{"formula": "TaVO4", "sg": "Cmmm", "case": "Cl substituting for O (next to 1 Ta and 2 V), 6.25% Cl", "xc": "DFT-PBEsol", "density of states within about 0.4 eV of the Fermi level [states/eV per atom]": 0.398, "spin polarisation near the Fermi level [%]": 70.76, "net spin moment of the cell [μB]": 8.816, "largest spin moment on one atom [μB]": 1.462}